First-principles data

r²SCAN+rVV10 gives Co4V2Si3Ge (space group Amm2) a magnetic moment of 0.5 μB/atom.

LDA predicts that the (111) surface of Pu3Ga (space group Pm-3m) (10.3 Å film) (remark: not the ground state) has a magnetic moment of 3.9 μB/atom.

PBEsol predicts that a (010) film of Ir2MnTe6 (about 8 Å thick (on the ordered crystal's own axes), with Ru for the outermost Ir) has a magnetic moment of 0.3 μB/atom.

BLYP gives the (001) surface of Hf2CoNi6 (space group C2/m) (17.8 Å film) a magnetic moment of 0.1 μB/atom.

PBEsol gives the (100) surface of YFe2BSi (space group I4mm) (5.6 Å film) a magnetic moment of 0.6 μB/atom.

HISS gives Cs₂MnSnTe₄(001) surface (space group Fddd) (6.3 Å film) a magnetic moment of 0.6 μB/atom.

HSE12 predicts that chromium gallium carbide(112̄0) surface (space group R3̄m) (8.5 Å film) has a magnetic moment of 1.4 μB/atom.

LDA predicts that Ni₈In(100) surface (space group I4/mmm) (7.6 Å film) has a magnetic moment of 0.4 μB/atom.

HSEsol predicts that the (110) surface of Mn2Ag2AlS6 (space group C2/m) (9.7 Å film) has a magnetic moment of 0.6 μB/atom.

PBEsol gives ScZr₄Co₅(101) surface (space group P4/mmm) (9.2 Å film) a magnetic moment of 0.2 μB/atom.

r2SCAN gives Sc₂MnGe₂ (space group P4/mbm) (remark: not the ground state) a magnetic moment of 0.7 μB/atom.

PBEsol predicts that the (110) surface of Fe6Co (space group I4/mmm) (7.9 Å film) has a magnetic moment of 2.4 μB/atom.